{"formula": "CaNb6Sn6", "sg": "P6/mmm", "xc": "r²SCAN+rVV10", "theoretical density [g cm⁻³]": 7.79, "decomposition energy (negative if stable) [meV per atom]": -6, "crystal binding energy relative to isolated atoms [eV atom⁻¹]": 5.21, "electronic density of states at the Fermi level N(E_F) [per eV per atom]": 0.39}
{"formula": "A15 Nb3Ga", "case": "wavelength: 520, thickness: 10", "xc": "r²SCAN, for the best-conducting or the mean polarisation", "remark": "above a zero of ε1 at 1.70 eV that is too damped to count", "ħω_p of the lowest plasmon (most conductive polarisation or polarisation average) [eV]": 19.50}
{"formula": "Ba3Ga2Al3", "sg": "P63/mmc", "xc": "phonons alone in r²SCAN, at 300 K", "r2SCAN electron mean free path at 300 K, including any spin-orbit correction [nm]": 3.6, "r2SCAN electron-phonon resistivity at 300 K, SOC-corrected where applicable [μΩ cm]": 95.67}
{"formula": "Cd3SeS2", "sg": "Cmc2_1", "case": "temperature: 600, bands: hse06, carriers: electrons, doping: 19", "xc": "perturbation theory (r²SCAN)", "ε_∞ used in AMSET": 5.7}